hybrid DFT (HSE06) gives MgIr2Ga2 in P4/mbm (remark: doubtful: it includes the strain energy of another functional's geometry) an energy of formation of -0.6 eV/atom.

OFR2 gives ordered AlAs0.375Sb0.625 in R3m, no. 160 (remark: doubtful: it includes the strain energy of another functional's geometry) an energy of formation of -0.3 eV/atom.

MACE-MPA-0 (machine-learned potential) predicts that Ba4As2O in I4mm, no. 107 has an energy of formation of -1.5 eV/atom.

MACE-MPA-0 (machine-learned potential) gives Ca2MnS3 in P-3m1, no. 164 (remark: not the ground state) an energy of formation of -1.6 eV/atom.

DFT (r2SCAN) gives TiTaCo5Pt in Pmm2, no. 25 an energy of formation of -0.2 eV/atom.

DFT (PBEsol) gives U2PN2 in P-3m1, no. 164 an energy of formation of -1.4 eV/atom.

DFT-LDA predicts that Pb3GeO in Pm-3m, no. 221 (remark: doubtful: it includes the strain energy of another functional's geometry) has an energy of formation of -0.3 eV/atom.

RPA@r²SCAN gives V2Al in I4/mmm, no. 139 an energy of formation of -0.2 eV/atom.